First-principles data

We ran PBEsol on KMgAs in P4/nmm, No. 129 and found that its computed electronic band gap is 1.20 eV.
We ran SOGGA on Ti5Ir in Cmmm, No. 65 and found that its computed electronic band gap is 0.00 eV.
We ran HSE06 on Cs2SrCdCl6 in Fm-3m, No. 225 (-1.6% biaxial strain in the (110) plane) and found that its computed electronic band gap is 5.63 eV.
When CaTlInCl4 in Cm is calculated with GW (G0W0@HSE06), the computed electronic band gap is 5.09 eV.